{"compound": "aqueous-phase conversion of [Ba(OH)(H2O)7]⁺ to [Ba(OH)2(H2O)5] with release of H2O and H⁺", "method": "ωB97M-V/C-PCM//B3LYP-D4 with no outer waters and a literature proton hydration energy", "remark": "the same calculation in ωB97M-V/SMD missed its lab check", "negative base-10 logarithm of the acid dissociation constant at 25 °C": 16.2}
{"compound": "α-cristobalite SiO2(101) with 4.9 single silanols per nm²", "system": "band of the Si-O stretch of OH bonded to Hf and Si (mixed with the motion of the slab's own bonds; one mode per cell) at the reacting site before the step Hf-O-H* + SiH3(NiPr2) → Hf-O-SiH3* + HNiPr2 (earlier: HfCl4 binds at O-H and loses Cl as HCl, then H2O replaces the grafted group's Cl with OH, releasing HCl (three times)), 1.6 nm² cell", "method": "rev-vdW-DF2", "remark": "not checked against measurements", "absolute IR intensity A per cell (E-field perpendicular to the surface) [km/mol]": 25}
{"compound": "Mo(C2H5)F5 + H → MoF5 + C2H6 reaction with all species adsorbed on Mo(110)", "method": "harmonic transition-state theory on rev-vdW-DF2", "remark": "this method missed its lab check on barriers; only an estimate, as no saddle converged; a reactant or product has no intact minimum", "log10 of the reverse rate coefficient in s⁻¹ per surface site at 300 °C, for unit coverages of the reacting species": -5.2}
{"compound": "polar o-phase of HfO2 (Pca2₁)", "system": "(101) film at 0% biaxial strain", "method": "r2SCAN+rVV10", "average AIM (Bader) charge of Hf [e]": 2.73, "average AIM (Bader) charge of O [e]": -1.37}
{"compound": "glassy InGaZnO4", "system": "Ga atom (bonded to 4 O; 3.04 Å from the defect) at an O vacancy holding two H (charge 0; as two H on metals; the missing O was bonded to 1 Ga and 3 Zn; nearest metals Zn at 1.7 Å, Zn at 1.9 Å, Zn at 2.5 Å, Ga at 3.1 Å and In at 3.4 Å)", "method": "HSE06 on r2SCAN geometries", "remark": "such values missed their lab check; a learned potential made the glass; the sign means little, as η is near 1", "C_Q (e²qQ/h) of ⁷¹Ga [MHz]": -18.8}
{"compound": "N/Cu(110) with 16.7 N atoms nm⁻² adsorbed on the originally clean surface", "system": "reaction N(g) → N(surface), 0.72 nm² cell", "method": "RPBE//r2SCAN+rVV10", "remark": "r2SCAN+rVV10 missed its lab check; a rebuilt layer, which a real surface needn't reach; the slab may be too thin", "mean differential reaction energy over the range from zero to this coverage [eV]": -3.73}
{"compound": "random diamond-cubic Si0.167Ge0.833 alloy", "method": "DFT-r2SCAN", "mean Bader partial charge of Ge [e]": -0.05, "mean Bader partial charge of Si [e]": 0.27}
{"compound": "gaseous RuCpH(CO)2", "system": "name: dicarbonyl(cyclopentadienyl)hydridoruthenium", "method": "B2GP-PLYP-D3(BJ)//ωB97X-D3(BJ)", "remark": "not checked against measurements; the ion is at best metastable; a dipole-bound anion wouldn't show in this basis", "adiabatic electron affinity EA_ad [eV]": 0.15}
{"compound": "near-interface Si dangling bond (back bonds: 2 Si, 1 O) in a HfO2/SiO2/Si(001) stack", "system": "0.6 Å into the Si from interface 1, the upper (001) face of Si against SiO2, total charge 0, reaction: Si• + H2O → Si-OH + H", "method": "DFT-HSE06", "remark": "one path at one site in one model; the molecule starts bonded to another atom; the released atom ends up bonded, not free; an end point may not be fully relaxed; the path dips below its end; not checked against measurements", "ΔE_rxn [eV]": 1.44}
{"compound": "amorphous 2:1:3 indium-gallium-zinc oxide", "system": "O atom (neighbours Ga at 1.88 Å (which has 5 O), Zn at 2.02 Å (5 O), In at 2.21 Å (6 O), In at 2.38 Å (4 O); 3.44 Å from the defect) at an O vacancy (charge 0; the missing O was bonded to 1 In, 1 Ga and 2 Zn; nearest metals Zn at 1.7 Å, In at 1.7 Å, Ga at 2.0 Å, Zn at 2.4 Å and Zn at 3.5 Å)", "method": "r2SCAN ΔSCF", "remark": "not checked against measurements; a learned potential made the glass; it may ionize in a larger cell; includes a lasting rearrangement of the glass", "XPS chemical shift ΔE_b of the O 1s level relative to its mean in the defect-free film [eV]": -0.40}
{"compound": "product complex for CH3C(O)OH + Si(OCH3)(OSiH3)3 → Si(OH)(OSiH3)3 + CH3OC(CH3)O in the gas phase", "system": "singlet; second reactant: a molecular model of a methoxy group; surface modeled: silica", "method": "ωB97M-V//ωB97X-D3(BJ)", "remark": "not checked against measurements", "enthalpy at 298 K with respect to the infinitely separated reactants [kJ/mol]": -51.3}
{"compound": "Al2Ti", "space_group": "Cmmm", "system": "Ti vacancy, with the a axis shorter than b", "method": "r2SCAN + dilute-defect thermodynamics", "remark": "not checked against measurements", "effective defect formation energy in the stoichiometric compound at low temperature [eV]": 1.39}
{"compound": "amorphous Al2O3 with 7.2 OH/nm²", "system": "reaction O-H* + SiMe2(C2H4CF3)(NMe2) → O-SiMe2(C2H4CF3)* + HNMe2 (SiMe2(C2H4CF3)(NMe2) = (dimethylamino)dimethyl(3,3,3-trifluoropropyl)silane), 1.11 nm² cell, gas at 10 Pa", "method": "transition-state theory on optB88-vdW//r2SCAN+rVV10", "remark": "r2SCAN+rVV10 missed its lab check on sticking probabilities; a higher saddle may lie on the way; one patch of a glass that a learned potential made; the saddle covers only part of the step; the slab has a lower form", "log₁₀ of the net reaction rate per surface site (s⁻¹) at 150 °C, side reactions ignored": 1.7, "log₁₀ of the net reaction rate per surface site (s⁻¹) at 250 °C, side reactions ignored": 0.6, "log₁₀ of the net reaction rate per surface site (s⁻¹) at 350 °C, side reactions ignored": -0.4, "log₁₀ of the net reaction rate per surface site (s⁻¹) at 450 °C, side reactions ignored": -1.1}
{"compound": "gallium arsenide (GaAs)", "system": "Mg_Ga, charge -1, atom: As with 3 Ga at 2.42 Å and 1 Mg at 2.54 Å, 2.5 Å from the defect", "method": "DFT-r2SCAN", "As Bader charge q (ground state) [e]": -0.93, "Δq_Bader(As) relative to the pristine bulk [e]": -0.26}
{"compound": "Ru(0001), with a full layer of H in fcc hollows", "system": "C atom (in C6H19N2Si, which has no bond to the surface; bonded to 3 H and Si; C-Si 1.87 Å) of reacted SiMe2(NMe2)2 (turned into C6H19N2Si (with H from the slab, with no bond to the surface)), coverage 0.99 per nm²", "method": "RPBE ΔSCF on r2SCAN+rVV10 geometries", "remark": "its lab check passed, but had no case like this; other products may be lower; a charge-transfer final state, so the main line may lie higher", "C 1s XPS peak position on a Fermi-referenced binding-energy scale calibrated with one measured line [eV]": 286.12}
{"compound": "reaction cyclo[CH(SiH2)CHCHCHCH]* → (Cp)* + SiH2* on Ni/Si-terminated NiSi(010) (axes b < a < c)", "method": "r2SCAN+rVV10//rev-vdW-DF2", "remark": "not checked against measurements", "reaction energy relative to isolated adsorbed species, without coadsorbate interactions [eV]": -0.47}
{"compound": "Ca-Hf co-doped wurtzite Al0.75Sc0.25N with 4.17% Ca and 4.17% Hf on the cation sites", "system": "stress-free, one quasi-random Al32Sc12Hf2Ca2N48 cell", "method": "r2SCAN+rVV10", "average Born dynamical charge of Al transverse to the c axis [e]": 2.63, "mean c-axis Born effective charge of Al [e]": 2.75, "average Born dynamical charge of Hf transverse to the c axis [e]": 3.61, "mean c-axis Born effective charge of Hf [e]": 4.10, "average Born dynamical charge of Sc transverse to the c axis [e]": 3.01, "mean c-axis Born effective charge of Sc [e]": 3.28}
{"compound": "BaNi2Al9", "space_group": "P6/mmm", "system": "r2SCAN structure", "method": "DFT-HSE06", "product of bulk resistivity and electron mean free path for current along a, with constant mean free path [×10⁻¹⁶ Ω m²]": 21.4, "resistivity–mean free path product for transport along c, constant-λ approximation [×10⁻¹⁶ Ω m²]": 16.8, "resistivity × mean free path (constant MFP, based on direction-averaged conductivity) [×10⁻¹⁶ Ω m²]": 19.6}
{"compound": "the first transition state in the aqueous cleavage of the Ge-O bond of GeCl2(OH)-OGeH3 (a cluster model of GeO2) by water", "system": "3 further explicit waters, in pure water, associative path; at this point: Ge-O forms", "method": "ωB97M-V/SMD//B3LYP-D4", "Ge–O(leaving group) Wiberg bond index": 0.80, "IAO charge on the central Ge atom [e]": 1.42, "IAO partial charge of the leaving oxygen atom [e]": -0.90, "Wiberg bond order of the Ge–O bond being formed": 0.14}
{"compound": "additional F atom in a-TiSi", "system": "mean over cells, without zero-point energy", "method": "RPBE on rescaled r2SCAN geometries", "remark": "not checked against measurements; a site's energy may be too low, if the glass itself settled; a most stable site has a host atom moved to another place, and a lower one may have been missed; a saddle's energy may be too low, if the glass itself settled; for H in metallic glasses such barriers are mostly above the measured ones; a learned potential made the glass", "activation energy for diffusion [eV]": 1.67}
{"compound": "monoclinic zirconia", "system": "(H_i + V_O) complex, charge +1, on the O site with 3 Zr at 2.05 to 2.16 Å, atom: O with 4 Zr at 2.14 to 2.33 Å, 2.4 Å from the defect", "method": "r2SCAN ΔSCF", "remark": "such values missed their lab check; the H fills the vacancy", "ΔE_B(O 1s) relative to the same site in the perfect lattice [eV]": 0.40, "O 1s core-level binding energy shift relative to the average over O sites in the perfect crystal [eV]": 0.62, "O 1s initial-state CLS vs. the equivalent site in defect-free bulk [eV]": 0.44, "final-state contribution to the O 1s core-level shift relative to the same site in the perfect crystal [eV]": -0.04}
{"compound": "Ni(CH2CHCH2)2(ads) on NiSi2(111) with Si termination", "method": "detailed balance with unit sticking on optB88-vdW//rev-vdW-DF2", "remark": "the same calculation in rev-vdW-DF2 missed its lab check on binding energies", "desorption rate constant at 200 °C, log10(k/s⁻¹)": -12.9, "desorption rate constant at 300 °C, log10(k/s⁻¹)": -7.6, "desorption rate constant at 400 °C, log10(k/s⁻¹)": -3.8}
{"compound": "wurtzite-structure Al0.67Sc0.33N with 18.8% cation-site occupancy by hafnium and 6.25% charge-compensating metal-site vacancies", "system": "stress-free, one quasi-random Al20Sc16Hf9N48 cell", "method": "DFT-HSE06", "static dielectric constant in the c-plane, strain-clamped": 10.55, "low-frequency dielectric constant for E ∥ c, clamped cell": 32.73}
{"compound": "gas-phase dissociative electron attachment e⁻ + Rh(thd)(CO)2 → Rh(thd)(CO)⁻ + CO", "system": "thd: 2,2,6,6-tetramethyl-3,5-heptanedionato", "method": "r2SCAN-D4//ωB97X-D3(BJ)", "remark": "not checked against measurements", "thermochemical threshold at 0 K [eV]": 0.80}